Simulation summary

crystal; space group; system; functional; remark; result; experiment
C2Mo3N2Ta; P-6m2; B-for-C substitution, sublattice concentration 1/8; DFT (r2SCAN); -; electronic DOS in a window of about ±0.4 eV centered on the Fermi energy 0.262 states/eV per atom; -
ClEuO3Ti; C2/m; -; PBEsol+SOC; -; calculated Eg 0.0 eV; -
LaPd2Ga; R-3m; -; SCAN+rVV10; doubtful: it includes the strain energy of another functional's geometry; formation enthalpy -0.9 eV atom⁻¹; -
ClO4Y3; Cmcm; neutral Cl vacancy defect, supercell of 32 atoms; vdW-DF-C09; doubtful: the run may have ended in a false, metastable or unconverged electronic or spin state; "cell spin magnetic moment 0.000 μB; largest local magnetic moment (spin contribution) 0.000 μB"; -
GePt4Si2SnZr4; Pm; -; DFT (r2SCAN); -; CBM effective mass 1.05 m_e; -
FTl(010) surface; Pmmn; 13.3 Å thick layer; hybrid DFT (HSE06); -; calculated Eg 4.2 eV; -
Ti2NbPd8; C2/m; -; DFT (r2SCAN); -; "a 13.98 Å; lattice parameter b 3.956 Å; c 6.396 Å; density 10.35 g/cm³; mean distance to the closest neighbouring atom 2.647 Å; conventional unit cell angle β 109.4 deg"; -
Mg3Ag4Al; I4/mmm; Au substituting for Mg (14-fold site), 6.67% Au; DFT (PBEsol); -; electronic DOS in a window of about ±0.4 eV centered on the Fermi energy 0.247 states/eV per atom; -
Ag8Sb(100) surface; I4/mmm; 17.4 Å thick layer; SG4; doubtful: it includes the strain energy of another functional's geometry; surface formation energy 1.1 J m⁻²; -
Ag3Cl4Li; I-42m; -; rSCAN; -; "lowest photon energy hν with α ≥ 10 μm⁻¹ 4.861 eV; R at 589 nm 9.676 %; refractive index n (λ = 589 nm) 1.903; optical constant k at λ = 589 nm 0.001; refractive index n (λ = 193 nm) 2.209; optical constant k at λ = 193 nm 0.352"; -
AlIr3V2(110) surface; P4/mmm; 7.9 Å thick layer; rMS-RPBEl; doubtful: it includes the strain energy of another functional's geometry; surface formation energy 3.0 J m⁻²; -
double perovskite Ba2CdO6Te(110) surface; -; 8.8 Å thick layer; DFT (PBEsol); -; surface formation energy 1.0 J m⁻²; -
LaMg2Zn4; I4/mmm; -; DFT (PBEsol); -; lowest ω_opt(Γ) (< 0 if imaginary) 57.67 cm-1; -
In4Sn5(010) surface; C2/m; 9.6 Å thick layer; r2SCAN+SOC; -; work function φ 4.1 eV; -
Pt3S2Se8Sn2; P3m1; -; MS1; -; electronic DOS in a window of about ±0.4 eV centered on the Fermi energy 0.106 states/eV per atom; -
Y3PdAg2; P4/mmm; (110) surface, 10.0 Å film; hybrid DFT (HSE06); doubtful: it includes the strain energy of another functional's geometry; surface formation energy 1.0 J m⁻²; -
As6LaY5(010) surface; C2/m; 6.2 Å thick layer; HISS; doubtful: it includes the strain energy of another functional's geometry; surface formation energy 1.6 J m⁻²; -
Li4CuCl5; R3m; -; DFT (PBEsol); -; "calculated widest DOS gap near the Fermi level EF 1.830 eV; calculated occupied-unoccupied gap 1.830 eV"; -
BaSrSi; Pnma; Y substituting for Ba, 1 in 8; AM05; doubtful; "cell spin magnetic moment 0.333 μB; largest local magnetic moment (spin contribution) 0.099 μB"; -
Sr2CuO2F2; Fmmm; -; DFT (PBEsol); -; mean atomic volume 14 A^3/atom; -
Zr3WN6; Cmc21; neutral W vacancy, 40-atom cell; DD-RSH-CAM+SOC; -; "calculated widest DOS gap near the Fermi level EF 2.026 eV; calculated occupied-unoccupied gap 2.026 eV"; -
CsHO7S2; P-1; N-for-O substitution (site 7 of 7), sublattice concentration 1/28; r2SCAN+rVV10; -; substitution energy E_sub 3.9 eV; -
helvine (Be3Mn4O12SSi3); -; -; DFT (PBEsol); not the ground state; compression modulus 123 GPa; bulk modulus 111 GPa (helvite, single crystal, single-crystal compression)
InSe2V(11-20) surface; P-6m2; 9.8 Å thick layer; hybrid DFT (HSE06); -; electronic DOS in a window of about ±0.2 eV centered on the Fermi energy 0.293 states/eV per atom; -
TiIrCoAl; P4mm; -; HISS; -; electronic DOS in a window of about ±0.4 eV centered on the Fermi energy 0.275 states/eV per atom; -
GeHfO4; Cmmm; -; MACE-MPA-0 (machine-learned potential); -; formation enthalpy -2.7 eV atom⁻¹; -
Mo2Ti3(0001) surface; R-3m; 9.1 Å thick layer; r2SCAN+SOC; -; work function φ 3.7 eV; -
Ga3PdSc4; Pmm2; Hf-for-Sc substitution (next to 7 Ga), sublattice concentration 1/16; PET-MAD-S 1.6 (machine-learned potential); -; substitution energy E_sub 0.4 eV; -
Ge2N8Si3Sn; Imm2; O-for-N substitution (next to 2 Ge and 2 Si), sublattice concentration 1/16; hybrid DFT (HSE06); -; "calculated widest DOS gap near the Fermi level EF 3.344 eV; calculated occupied-unoccupied gap 0.000 eV"; -
Mg3SSe2SnTe; Cm; -; OFR2; -; "lowest photon energy hν with α ≥ 10 μm⁻¹ 1.972 eV; R at 589 nm 40.63 %; refractive index n (λ = 589 nm) 4.292; optical constant k at λ = 589 nm 0.956; refractive index n (λ = 193 nm) 1.900; optical constant k at λ = 193 nm 2.076"; -
Br6K2V(111) surface; Fm-3m; 5.9 Å thick layer; r2SCAN+SOC; -; "largest local magnetic moment (spin contribution) 1.193 μB; maximum on-site orbital magnetic moment (absolute value) 0.168 μB"; -
Zr2PtGe; P21/m; -; MACE-MPA-0 (machine-learned potential); -; lowest ω_opt(Γ) (< 0 if imaginary) 68.23 cm-1; -